At the DFT (PBEsol) level, Ti substituting for V (site 3 of 3) in HfV3Al2C2 [P3m1] (1 in 12) shows a substitution energy E_sub of -0.4 eV.
According to r²SCAN+rVV10, a Co-for-Ru substitution (CoRu) in Hf1 Ni1 Ru1 Sc1 [No. 216] (1 in 8) has a substitution energy E_sub of 1.0 eV.